Simulation summary

Within DFT-PBEsol, a neutral Al-on-As antisite (AlAs) (next to 3 Al and 1 Ga) in GaAlAs2 (P3m1) ((0001) biaxial strain ε = -0.8%, 36-atom cell, relative to the pure elements) is found to have a formation enthalpy of 3.31 eV.

A neutral missing Si atom (VSi) (site 5 of 5) in W4Ge3Si5 (Pm) (24-atom supercell, referenced to the pure elements) was studied in SevenNet-0 (machine-learned potential), where its formation enthalpy equals 0.78 eV.

Within PET-OMat-S (machine-learned potential), a neutral missing Al atom (VAl) (next to 10 Al and 2 Ti) in TiAl3 (Cmmm) (supercell of 36 atoms, under titanium-rich conditions) is found to have a formation enthalpy of 0.47 eV.

Within DFT (LDA), a neutral missing P atom (VP) (site 2 of 3) in a sheet of AsP (supercell of 36 atoms, under phosphorus-rich conditions) is found to have a formation enthalpy of 0.96 eV.

A neutral Si vacancy (site 1 of 3) in HfTiZr2Si4O16 (C2) (24-atom cell, from the pure elements) was studied in PW91 (remark: doubtful: it includes the strain energy of another functional's geometry), where its formation enthalpy equals 12.47 eV.

A neutral missing N atom (VN) in ZrN (P63/mmc) (supercell of 36 atoms, under nitrogen-rich conditions) was studied in DFT-PBEsol, where its formation enthalpy equals 3.61 eV.

Within DFT-PBEsol, a neutral Y vacancy in LaYAl2O6 (R32) (40-atom cell, from the pure elements) is found to have a formation enthalpy of 12.14 eV.

Within PBE+D3(BJ), a neutral Se-on-W antisite (SeW) (next to 3 S and 3 Se) in W2S3Se (P3m1) (24-atom supercell, referenced to the pure elements) is found to have a formation enthalpy of 5.75 eV.

A neutral missing S atom (VS) (site 3 of 4) in HgZn3S4 (Pm) (biaxially strained by +2% in (010) (hexagonal {11-20}), supercell of 32 atoms, referenced to the elemental phases) was studied in r2SCAN+D4, where its formation enthalpy equals 4.37 eV.

A neutral missing Al atom (VAl) in Sc3AlN4 (Pmmm) (+0.75% equibiaxial strain in (100) ∥ cubic {110}, supercell size: 32 atoms, pure elemental reservoirs) was studied in PET-OMat-S (machine-learned potential), where its formation enthalpy equals 6.85 eV.

Within DFT-PBE, a neutral missing Fe atom (VFe) (next to 8 Fe) in Fe6PtNi (P4/mmm) (32-atom supercell, referenced to the pure elements) is found to have a formation enthalpy of 1.62 eV.

Within DFT-PBEsol, neutral O at an interstitial site (O(i)) in AlB2-type YB2 (supercell of 24 atoms, under yttrium-rich conditions) (remark: doubtful: it includes the strain energy of another functional's geometry) is found to have a formation enthalpy of -2.45 eV.

Within DFT-PBE, a neutral missing Re atom (VRe) in ReAg2Cl6 (R-3) (36-atom supercell, referenced to the pure elements) (remark: doubtful: it includes the strain energy of another functional's geometry) is found to have a formation enthalpy of 1.88 eV.

Within PET-OMat-S (machine-learned potential), a neutral missing C atom (VC) (next to 4 Ta and 2 Ti) in TaTiC2 (P4/mmm) (32-atom supercell, referenced to the pure elements) is found to have a formation enthalpy of 0.79 eV.

A neutral Zr-on-Hf antisite (ZrHf) in HfZrO4 (I41/a) (24-atom supercell, referenced to the pure elements) was studied in SevenNet-l3i5+D3(BJ) (machine-learned potential), where its formation enthalpy equals 0.61 eV.

Within DFT-PBEsol, a neutral missing Cu atom (VCu) in 3R-CuGaO2 (28-atom supercell, referenced to the pure elements) is found to have a formation enthalpy of 1.12 eV.

Within DFT-PBEsol, a neutral missing S atom (VS) in Lu2CdS4 (I41/amd) (28-atom supercell, referenced to the pure elements) is found to have a formation enthalpy of 3.46 eV.

Within DFT-r2SCAN, a neutral Mo-on-Se antisite (MoSe) in MoSeTe (P-3m1) (+1.2% biaxial strain in the (0001) plane of the ordered structure, 24-atom supercell, referenced to the pure elements) (remark: doubtful: it includes the strain energy of another functional's geometry) is found to have a formation enthalpy of 4.88 eV.

A neutral P interstitial in GaAlP2 (P3m1) (36-atom cell, from the pure elements) was studied in PW91 (remark: doubtful: it includes the strain energy of another functional's geometry), where its formation enthalpy equals 3.19 eV.

A neutral S vacancy (site 7 of 12) in Ca4Hf3ZrS12 (Pm) (40-atom cell, from the pure elements) was studied in DFT-PBEsol, where its formation enthalpy equals 3.26 eV.

A neutral missing I atom (VI) in GeBrI (P3m1) (27-atom supercell, referenced to the pure elements) was studied in rev-vdW-DF2 (remark: doubtful), where its formation enthalpy equals 2.67 eV.

Within LAK, a neutral missing Si atom (VSi) (site 6 of 8) in GeSi15 (Amm2) (supercell of 32 atoms, under silicon-rich conditions) (remark: doubtful: it includes the strain energy of another functional's geometry) is found to have a formation enthalpy of 4.17 eV.

Within PET-MAD-S 1.6 (machine-learned potential), a neutral Zn vacancy in chalcopyrite ZnGeAs2 (I-42d) (32-atom cell, from the pure elements) is found to have a formation enthalpy of 2.13 eV.

Within DFT-r2SCAN, a neutral missing Al atom (VAl) in AlPO4 (I-4) ((001) biaxial strain ε = -1%, 30-atom cell, relative to the pure elements) (remark: doubtful: it includes the strain energy of another functional's geometry) is found to have a formation enthalpy of 14.51 eV.

Within rev-vdW-DF2, a neutral N vacancy (site 4 of 8) in ScB7N8 (Cm) (48-atom cell, from the pure elements) is found to have a formation enthalpy of 5.99 eV.

Within SevenNet-0 (machine-learned potential), a neutral missing Bi atom (VBi) in Bi2O2Se (I4/mmm) (25-atom supercell, referenced to the pure elements) is found to have a formation enthalpy of 3.38 eV.

Within SevenNet-l3i5+D3(BJ) (machine-learned potential), a neutral missing Al atom (VAl) in AlIn3P4 (P-43m) (32-atom supercell, referenced to the pure elements) is found to have a formation enthalpy of 3.78 eV.

Within DFT-PBE, a neutral Al-on-Sc antisite (AlSc) in ScAl3N4 (Pm-3m) (32-atom supercell, referenced to the pure elements) (remark: doubtful: it includes the strain energy of another functional's geometry) is found to have a formation enthalpy of -0.09 eV.

Within PET-OMat-S (machine-learned potential), a neutral Se-on-Mo antisite (SeMo) in WMoSe4 (P-6m2) (24-atom supercell, referenced to the pure elements) (remark: doubtful: it includes the strain energy of another functional's geometry) is found to have a formation enthalpy of 4.77 eV.

A neutral vacancy (VPd) in Pd (Fm-3m) (27-atom supercell, referenced to the pure elements) was studied in MACE-MPA-0 (machine-learned potential), where its formation enthalpy equals 1.23 eV. Experimentally, Pd (fcc, Fm-3m) has a vacancy formation energy of 1.85 eV.

A neutral missing Ga atom (VGa) (site 3 of 4) in SnGa4Se7 (Pc) (24-atom supercell, referenced to the pure elements) was studied in DFT (LDA) (remark: doubtful: it includes the strain energy of another functional's geometry), where its formation enthalpy equals 2.84 eV.

A neutral Sn-on-Ge antisite (SnGe) (site 1 of 2) in HfSnGe2O8 (I-4) (24-atom supercell, referenced to the pure elements) was studied in DFT-PBE, where its formation enthalpy equals 0.60 eV.